Simulation summary

Q: What does DFT-r2SCAN give for tetragonal Ca5Cu3 (I4/mcm)?
A: The interband ε2 (0.5 eV) is 67, the interband ε2 (0.75 eV) is 57, the interband ε2 (1 eV) is 38, the interband ε2 (1.25 eV) is 22, the interband ε2 (1.5 eV) is 14 and the interband ε2 (2 eV) is 7.3.

Q: What does DFT-r2SCAN give for Mg3Pt2Sn2 (P63/mmc)?
A: The interband ε2 (3 eV) is 9.3 and the interband ε2 (5 eV) is 6.5.

Q: What does DFT-r2SCAN give for tetragonal ZrIn (P4/mmm)?
A: The interband ε2 (3 eV) is 16 and the interband ε2 (5 eV) is 13.

Task: estimate the DFT-r2SCAN result for YRhCu4 (Cmmm).
Answer: interband ε2 (0.5 eV) 100, interband ε2 (0.75 eV) 42, interband ε2 (1 eV) 31, interband ε2 (1.25 eV) 35, interband ε2 (1.5 eV) 34 and interband ε2 (2 eV) 26

Q: What does DFT-r2SCAN give for trigonal Mn2Fe7 (P-3m1)?
A: The interband ε2 (3 eV) is 14 and the interband ε2 (5 eV) is 6.5.

Task: estimate the DFT-r2SCAN result for YAu2Si2 (P4/nmm).
Answer: interband ε2 (0.5 eV) 35, interband ε2 (0.75 eV) 22, interband ε2 (1 eV) 22, interband ε2 (1.25 eV) 23, interband ε2 (1.5 eV) 21 and interband ε2 (2 eV) 27

Task: estimate the DFT-r2SCAN result for Pd3AuZn8 (C2/m).
Answer: interband ε2 (0.5 eV) 44, interband ε2 (0.75 eV) 22, interband ε2 (1 eV) 13, interband ε2 (1.25 eV) 9.7, interband ε2 (1.5 eV) 9.0 and interband ε2 (2 eV) 8.7

Task: estimate the DFT-r2SCAN result for rhombohedral Sr4CaAl9 (R-3m).
Answer: interband ε2 (3 eV) 14 and interband ε2 (5 eV) 4.8

Q: What does DFT-r2SCAN give for NbFe2Ru (F-43m)?
A: The interband ε2 (0.5 eV) is 81, the interband ε2 (0.75 eV) is 69, the interband ε2 (1 eV) is 72, the interband ε2 (1.25 eV) is 40, the interband ε2 (1.5 eV) is 36 and the interband ε2 (2 eV) is 26.

Task: estimate the DFT-r2SCAN result for rhombohedral MgNi4P2 (R-3m).
Answer: interband ε2 (0.5 eV) 81, interband ε2 (0.75 eV) 39, interband ε2 (1 eV) 19, interband ε2 (1.25 eV) 12, interband ε2 (1.5 eV) 9.2 and interband ε2 (2 eV) 17

Q: What does DFT-r2SCAN give for tetragonal Ca2Cu3ZnSi4 (P-4m2)?
A: The interband ε2 (0.5 eV) is 37, the interband ε2 (0.75 eV) is 28, the interband ε2 (1 eV) is 19, the interband ε2 (1.25 eV) is 14, the interband ε2 (1.5 eV) is 11 and the interband ε2 (2 eV) is 13.

Q: What does DFT-r2SCAN give for orthorhombic Ir2CuZn8 (Immm)?
A: The interband ε2 (3 eV) is 11 and the interband ε2 (5 eV) is 7.6.

Q: What does DFT-r2SCAN give for Sc4Ag3Ga (R-3m)?
A: The interband ε2 (3 eV) is 8.1 and the interband ε2 (5 eV) is 7.3.

Q: What does DFT-r2SCAN give for Li2CaSi (Pmmn)?
A: The interband ε2 (0.5 eV) is 0.30, the interband ε2 (0.75 eV) is 0.63, the interband ε2 (1 eV) is 1.2, the interband ε2 (1.25 eV) is 2.2, the interband ε2 (1.5 eV) is 9.1 and the interband ε2 (2 eV) is 19.

Q: What does r2SCAN+rVV10 give for tetragonal Y5Sb4Te (I4/m)?
A: The interband ε2 (0.5 eV) is 1.0, the interband ε2 (0.75 eV) is 0.51, the interband ε2 (1 eV) is 0.97, the interband ε2 (1.25 eV) is 4.6, the interband ε2 (1.5 eV) is 6.8 and the interband ε2 (2 eV) is 10.

Task: estimate the DFT-r2SCAN result for hexagonal HfZrCSb (P-6m2).
Answer: interband ε2 (3 eV) 13 and interband ε2 (5 eV) 12